1. 4H-SiC [P63mc, hexagonal], B(Si)–O(i) pair, 4H structure, net charge 0, near-Cs geometry, strictly C1: r²SCAN O–B bond length at the defect 1.374 angstrom, net integrated spin magnetization 1 Bohr magnetons
2. OH-terminated α-cristobalite SiO2(101) bearing 4.9 single Si–OH groups per square nanometer, O atom (in C4H10BO2; bonded to B and C; one of 2 alike) of the adsorbed product of the step O-H* + B(OEt)3 → O-B(OEt)2* + EtOH, adsorbed at an areal density of 0.61/nm²: r2SCAN+rVV10 (remark: the product may have lower forms) internuclear distance of the oxygen-boron bond 1.35 angstrom, internuclear distance of the oxygen-carbon bond 1.44 angstrom, vertical distance above the highest heavy atom of the adsorbate-free surface 1.8 angstrom